- GaSe, 2D sheet, +1.5% in-plane biaxial strain: PBEsol+D3 ionization potential 5.81 eV
- ZrTiSi4 (F222): PBE density of states within about 0.2 eV of the Fermi level 0.358 states/eV per atom
- Fe$_3$Sn (P6$_3$/mmc), AFM, alternating (0001) planes: RPBE density of states within about 0.2 eV of the Fermi level 0.865 states/eV per atom, largest spin moment on one atom 2.184 μB [measured: Fe3Sn (D0_19, P63/mmc): ordered moment 2.27 μB (for Fe, 77 K)]
- GaAl$_2$N$_3$ (P3m1), strained +1.5% in shear between [11-20] and [1-100]: PBEsol energy relative to the unstrained cell 1.020 meV/atom, shear stress 2.019 GPa
- Nb$_2$MoN$_3$ (P-3m1): PET-OMAD-S (machine-learned potential) formation energy -0.86 eV/atom
- PtNi$_3$GeSi$_3$ (Pm): r²SCAN (remark: doubtful: it includes the strain energy of another functional's geometry) formation energy -0.46 eV/atom
- TaCrN2 (P3m1): PBEsol formation energy -0.72 eV/atom
- Pt2Pd4GeSi2 (Amm2), +0.8% uniaxial strain along [001]: PBE computed band gap 0.00 eV